compound, space group, theory, result
Tl2TiCl4F2, C2/m, r2SCAN+rVV10, Vzz(Cl) 7.47 ×10²¹ V/m²; asymmetry parameter η of the Cl EFG tensor 0.69; Cl NQCC (absolute value) 14.7 MHz; highest zero-field quadrupole resonance frequency of the Cl nuclei 7.93 MHz; Vzz(F) 3.67 ×10²¹ V/m²; asymmetry parameter η of the F EFG tensor 0.31
Ba3GaAs3, Pnma, r2SCAN+rVV10, Vzz(Ga) 2.03 ×10²¹ V/m²; asymmetry parameter η of the Ga EFG tensor 0.81; Ga NQCC (absolute value) 8.41 MHz; highest zero-field quadrupole resonance frequency of the Ga nuclei 4.64 MHz
orthorhombic CuPd₄Sc, "Cmmm, No. 65", r2SCAN, Vzz(Sc) -0.37 ×10²¹ V/m²; asymmetry parameter η of the Sc EFG tensor 0.98; Sc NQCC (absolute value) 1.98 MHz; highest zero-field quadrupole resonance frequency of the Sc nuclei 0.381 MHz; Vzz(Cu) -3.25 ×10²¹ V/m²; asymmetry parameter η of the Cu EFG tensor 0.11
triclinic Al₂Ag₆Mg₃, "P1̄, No. 2", r2SCAN, Vzz(Al) 1.78 ×10²¹ V/m²; asymmetry parameter η of the Al EFG tensor 0.90; Al NQCC (absolute value) 6.31 MHz; highest zero-field quadrupole resonance frequency of the Al nuclei 1.70 MHz
CaAgCl4, I41md, r2SCAN+rVV10, Vzz(Ag) -6.55 ×10²¹ V/m²; asymmetry parameter η of the Ag EFG tensor 0.01; Vzz(Ca) -1.50 ×10²¹ V/m²; asymmetry parameter η of the Ca EFG tensor 0.00; Ca NQCC (absolute value) 1.48 MHz; highest zero-field quadrupole resonance frequency of the Ca nuclei 0.317 MHz
HfZr2NiCu2In3, Amm2, r2SCAN, Vzz(Hf) -15.4 ×10²¹ V/m²; asymmetry parameter η of the Hf EFG tensor 0.20; Hf NQCC (absolute value) 1254 MHz; highest zero-field quadrupole resonance frequency of the Hf nuclei 268 MHz; Vzz(Zr) -6.11 ×10²¹ V/m²; asymmetry parameter η of the Zr EFG tensor 0.44
tetragonal Y₂CaGe₂, "P4/mbm, No. 127", r2SCAN, Vzz(Ca) 0.36 ×10²¹ V/m²; asymmetry parameter η of the Ca EFG tensor 0.00; Ca NQCC (absolute value) 0.351 MHz; highest zero-field quadrupole resonance frequency of the Ca nuclei 0.075 MHz; Vzz(Y) 2.60 ×10²¹ V/m²; asymmetry parameter η of the Y EFG tensor 0.63
monoclinic RhRuCr₂, "Cm, No. 8", r2SCAN, Vzz(Ru) -0.72 ×10²¹ V/m²; asymmetry parameter η of the Ru EFG tensor 0.48; Ru NQCC (absolute value) 8.04 MHz; highest zero-field quadrupole resonance frequency of the Ru nuclei 2.31 MHz; Vzz(Rh) -2.44 ×10²¹ V/m²; asymmetry parameter η of the Rh EFG tensor 0.61